When a nitrogen self-interstitial (N_i) in gallium nitride GaN (charge +2, spin 1/2, about C1 symmetry, nucleus: N with 1 N at 1.18 Å and 2 Ga at 2.05 Å, part of the defect, 1.18 Å from the atom with the most spin) is calculated with HSE06, the ¹⁴N principal hyperfine coupling constant (smallest in magnitude) is -14.7 MHz, the intermediate-magnitude principal value of the ¹⁴N hyperfine tensor is -18.1 MHz, the ¹⁴N HFC tensor principal value of greatest magnitude is 32.4 MHz and the core-polarization contribution to the ¹⁴N isotropic hyperfine coupling constant is -14.1 MHz. When zirconium on the silicon site (Zr_Si) in β-Si3N4 (charge -1, spin 1/2, about Cs symmetry, nucleus: N with 3 Si at 1.73 to 1.76 Å, 3.16 Å from the atom with the most spin) is calculated with HSE06, the ¹⁴N principal hyperfine coupling constant (smallest in magnitude) is 22.2 MHz, the intermediate-magnitude principal value of the ¹⁴N hyperfine tensor is 22.3 MHz, the ¹⁴N HFC tensor principal value of greatest magnitude is 26.1 MHz and the core-polarization contribution to the ¹⁴N isotropic hyperfine coupling constant is -0.60 MHz. When zinc on the silicon site (Zn_Si) in sinoite (Si2N2O) (charge -1, spin 1/2, about C1 symmetry, nucleus: N with 2 Si at 1.65 to 1.67 Å and 1 Zn at 1.93 Å, 3.02 Å from the atom with the most spin) is calculated with HSE06, the ¹⁴N principal hyperfine coupling constant (smallest in magnitude) is 9.18 MHz, the intermediate-magnitude principal value of the ¹⁴N hyperfine tensor is 9.27 MHz, the ¹⁴N HFC tensor principal value of greatest magnitude is 17.9 MHz and the core-polarization contribution to the ¹⁴N isotropic hyperfine coupling constant is -2.63 MHz. When C on Al's site in wurtzite AlN in P63mc (charge +2, spin 1/2, about Cs symmetry, nucleus: N with 4 Al at 1.87 to 1.91 Å, 2.89 Å from the atom with the most spin, mean of 2 alike) is calculated with HSE06, the ¹⁴N principal hyperfine coupling constant (smallest in magnitude) is 1.32 MHz, the intermediate-magnitude principal value of the ¹⁴N hyperfine tensor is 1.33 MHz, the ¹⁴N HFC tensor principal value of greatest magnitude is 8.08 MHz and the core-polarization contribution to the ¹⁴N isotropic hyperfine coupling constant is -2.08 MHz. We ran HSE06 on the vacancy–hydrogen complex (V_B–H_i) in h-BN in P6_3/mmc (at the measured lattice, charge 0, spin 1, about C2v symmetry, nucleus: N with 3 B at 1.44 to 1.45 Å, 2.36 Å from the atom with the most spin, mean of 2 alike, the lower in isotropic coupling's size of 2 such) and found that its ¹⁴N principal hyperfine coupling constant (smallest in magnitude) is 5.17 MHz, its intermediate-magnitude principal value of the ¹⁴N hyperfine tensor is 5.18 MHz, its ¹⁴N HFC tensor principal value of greatest magnitude is 9.70 MHz and its core-polarization contribution to the ¹⁴N isotropic hyperfine coupling constant is -1.27 MHz. When nitrogen on the oxygen site (N_O) in indium gallium zinc oxide InGaZnO4 in P2/m (Ga and Zn ordered in rows, charge +1, spin 1, on the O site with 2 Ga and 2 Zn at a mean 1.99 Å, about Cs symmetry, nucleus: N with 1 Ga at 1.95 Å and 2 Zn at 2.04 to 2.05 Å, part of the defect and with the most spin) is calculated with HSE06 (remark: this charge is never the stable one), the ¹⁴N principal hyperfine coupling constant (smallest in magnitude) is -19.3 MHz, the intermediate-magnitude principal value of the ¹⁴N hyperfine tensor is 29.2 MHz, the ¹⁴N HFC tensor principal value of greatest magnitude is 43.4 MHz and the core-polarization contribution to the ¹⁴N isotropic hyperfine coupling constant is -37.7 MHz. When the gold–nitrogen complex (Au_Si–N_Si) in Si (charge +1, spin 1/2, about C1 symmetry, nucleus: N with 3 Si at 1.85 to 1.86 Å, part of the defect, 4.39 Å from the atom with the most spin) is calculated with HSE06, the ¹⁴N principal hyperfine coupling constant (smallest in magnitude) is -0.22 MHz, the intermediate-magnitude principal value of the ¹⁴N hyperfine tensor is -0.46 MHz, the ¹⁴N HFC tensor principal value of greatest magnitude is 0.67 MHz and the core-polarization contribution to the ¹⁴N isotropic hyperfine coupling constant is -0.19 MHz. When the boron–nitrogen complex (B_Si–N_O) in α-quartz SiO2 (charge 0, spin 1, about C1 symmetry, nucleus: N with 1 B at 1.63 Å and 1 Si at 1.78 Å, part of the defect and with the most spin) is calculated with HSE06 (remark: the ground state is unsure; HSE06, which gave the structure, may spread the hole too far), the ¹⁴N principal hyperfine coupling constant (smallest in magnitude) is -18.9 MHz, the intermediate-magnitude principal value of the ¹⁴N hyperfine tensor is 45.7 MHz, the ¹⁴N HFC tensor principal value of greatest magnitude is 47.6 MHz and the core-polarization contribution to the ¹⁴N isotropic hyperfine coupling constant is -43.2 MHz.